orthorhombic ZrNiSi2 (#63), (001) facet, 13.4 Å thick film; HISS; mean density of states in a window of roughly ±0.2 eV centred on EF 0.200 states/eV per atom
La3BiS2 (P-3m1); HSE06; mean density of states in a window of roughly ±0.2 eV centred on EF 0.361 states/eV per atom
Li2CuSn2, (001)-oriented slab, approximately 10 Å thick; LDA; mean density of states in a window of roughly ±0.2 eV centred on EF 0.514 states/eV per atom
Hf4Ru3Ir, (100)-oriented slab, approx. thickness: 11 Å, orientation: {110} (parent cubic basis), substitution: Co for outermost Ru; r2SCAN; mean density of states in a window of roughly ±0.2 eV centred on EF 0.376 states/eV per atom